Computed values

- the gas-phase reaction HCl + cyclo[NHSiH2NHSiH2] → NH2SiH2NHSiH2Cl, second reactant: a molecular model of a silazane ring of two Si; surface modeled: silicon nitride: PBE0-D3(BJ)//ωB97X-D3(BJ) (remark: not checked against measurements; a structure keeps a stray imaginary mode) singlet TS enthalpy relative to isolated reactants (T = 298 K) 11.4 kJ/mol
- amorphous Si-O-C network in which 9% of the atoms are C and none are H (model stoichiometry Si₄₂C₁₀O₆₄), one Ar atom, at one cell's bottleneck, in a ring of 12 Si, 1 C and 11 O atoms, centred 2.79 Å from the nearest atom of the undisturbed glass, closest contact Ar to O 2.88 Å: r2SCAN+rVV10 (remark: not checked against measurements; the glass is a bond-switching model; the top is approximate, as no saddle converged) overall permeation barrier along the optimal minimum-energy path (MEP) through the glass, referenced to the isolated gas species -0.03 eV, diffusion barrier (highest point on the lowest-barrier path through the glass, relative to the lowest-energy site) 0.22 eV, zero-point contribution to the permeation barrier 0.01 eV
- o-hafnium oxide in No. 29, complex of a C dopant on an O site and a Mg dopant on a Hf site, in its lowest form at each charge: DFT-r2SCAN (remark: the supercell may bias an open shell's anisotropy; not checked against measurements) P_min (q = +1, EF at VBM), lowest principal value of the elastic dipole tensor Pij (P > 0 for expansion) -5.4 eV, intermediate principal value of the elastic dipole tensor (positive = expansive) for charge state +1, Fermi level at the VBM 3.6 eV, highest principal component of the elastic dipole tensor, P_max (charge state +1, Fermi level at the valence band maximum, positive for expansion of the host) 9.1 eV
- amorphous indium gallium zinc oxide with an atomic ratio of In:Ga:Zn = 2:1:1, O atom (bonded to 1 In, 1 Ga and 1 Zn; 3.77 Å from the defect) at interstitial H (charge +1; as a hydroxyl; nearest metals Zn at 2.6 Å, In at 2.6 Å, In at 2.6 Å, Zn at 3.0 Å and Ga at 3.0 Å): DFT-r2SCAN (remark: such values missed their lab check; a learned potential made the glass) ¹⁷O quadrupole coupling C_Q (eQV_zz/h) 5.05 MHz, asymmetry ηQ of the quadrupole coupling tensor 0.04